intermetallic Sr₈Cu₇Pd (Pmm2), middle pair; BEEF-vdW (remark: doubtful: it includes the strain energy of another functional's geometry); pair interaction energy E_int (negative values indicate attraction): 0.061 eV
intermetallic YGa₃ (Pm3̄m); WC; density of states within about 0.2 eV of the Fermi energy: 0.407 states/eV per atom; avg. Fermi velocity v_F: 7.660 10⁵ m/s
intermetallic ZrPtGa₂ (Pnma), (001) slab, 14.8 Å film; HSE (remark: doubtful: it includes the strain energy of another functional's geometry); surface energy per unit area: 2.0 J/m²
strontium indium oxide Sr₇In₃O₂ (P2/m), Zn(In) center (next to 2 In and 10 Sr), 1 in 6; r²SCAN; density of states within about 0.4 eV of the Fermi energy: 0.459 states/eV per atom
intermetallic CaScZn₄ (F4̄3m), Zr(Sc) center, 1 in 4; rMS-RPBEl; energy of substitution: 0.6 eV
neptunium nickel germanide NpNi₂Ge₂ (I4/mmm), (100) slab, 8.0 Å film; SOGGA (remark: not the ground state); magnetic moment per atom: 0.8 μB/atom
Mg2Y2Cu (C2/c), neutral Y vacancy, 30-atom cell; HSE; density of states within about 0.4 eV of the Fermi energy: 0.643 states/eV per atom
intermetallic Ni₃Al₂ (Fdd2), (100) slab, 8.4 Å film; r²SCAN; mean nearest-neighbour distance: 2.378 Å; film thickness measured between the outermost atomic centers: 6.703 Å; minimum interatomic distance: 2.330 Å